Formula & Space group & Case & Functional & Mean in-plane tensile surface stress [N/m] \\
\hline
Ag2CaF6(1-10) surface & P-1 & terminated by F over F, F and CaAg2 & r2SCAN+rVV10 & 1.0 \\